{"formula": "interstitial H near the interface of SiO2 on the polar faces of 4H-SiC (model 3)", "case": "5.0 Å into the 4H-SiC from interface 1, the Si face, (0001), of 4H-SiC against SiO2, bonded to 1 C + 1 Si at charge +1, bonded to 4 Si at charge -1", "xc": "HISS", "remark": "one site in one model; a metastable level in HSE06; its depth differs with its charge; the same calculation in HSE06 missed its lab check", "(0/-1) charge transition level above the VBM of 4H-SiC [eV]": 1.44}
{"formula": "monoclinic HfO₂", "sg": "#14", "case": "native Hf interstitial, charge +1, spin 1/2, about C1 symmetry, nucleus: O with 4 Hf at 2.11 to 2.25 Å, 3.35 Å from the atom with the most spin", "xc": "PBEsol on HSE06 geometries", "isotropic hyperfine parameter a for ¹⁷O [MHz]": -12.6, "¹⁷O anisotropic HFCC A_aniso (A∥ = A_iso + 2A_aniso) [MHz]": -3.21, "¹⁷O quadrupolar coupling constant CQ [MHz]": -0.88, "Voronoi spin population of the atom [electrons]": 0.047}
{"formula": "4H-SiC", "sg": "#186", "case": "B interstitial defect, 4H polytype, charge +1, atom: C with 1 B at 1.74 Å and 4 Si at 1.93 to 1.97 Å, 1.7 Å from the defect", "xc": "PBEsol ΔSCF on r²SCAN geometries", "remark": "such values missed their lab check", "C 1s binding energy shift with respect to the corresponding site in the pristine bulk [eV]": 1.38, "C 1s core-level shift with respect to the site-averaged pristine bulk value [eV]": 1.35}
{"formula": "gas-phase reaction SnMe3Br → SnMe2Br + Me", "xc": "a collision-limit estimate on CCSD(T)//PBE0-D3(BJ)", "remark": "not checked against measurements", "upper bound on log10(k∞/s⁻¹) at 200 °C": -13.3, "upper bound on log10(k∞/s⁻¹) at 300 °C": -7.7, "upper bound on log10(k∞/s⁻¹) at 400 °C": -3.8}
{"formula": "scandium-doped wurtzite GaN (25% of cation sites)", "case": "fully relaxed, one Ga₃₆Sc₁₂N₄₈ SQS, uniform switching through the layered hexagonal (P6_3/mmc) structure", "xc": "DFT-LDA", "remark": "not checked against measurements", "polarisation switching barrier [meV per formula unit]": 252.1, "energy difference between the reversed and initial states at fixed dopant positions [meV per formula unit]": 2.0}
{"formula": "cobalt silicide CoSi₂", "sg": "#225", "case": "isolated 2.97 nm thick (111) slab, 29-layer slab, Si-terminated on both sides, outermost Si–Si interlayer spacing 1.53 Å before relaxation", "xc": "r²SCAN", "remark": "not checked against measurements", "formation energy per atom relative to the bulk compound at 0 K (chemical potential of excess atoms taken from silicon in the diamond structure) [eV atom⁻¹]": 0.108, "surface energy per nominal area at 0 K (excess atoms referenced to diamond-cubic Si) [J m-2]": 2.06}
{"formula": "beta-Si₃N₄", "sg": "#176", "case": "C substituting for Si next to C substituting for Si, charge +1, Cs symmetry, local vibrational mode: the highest of 5, mainly a stretch of N-C", "xc": "RPBE at r²SCAN's lattice", "harmonic vibrational frequency [cm-1]": 1299}
{"formula": "gaseous W(O)H⁻", "case": "anion of: hydridooxotungsten", "xc": "ωB97M-V//ωB97X-D3(BJ)", "lowest-energy spin multiplicity": 3}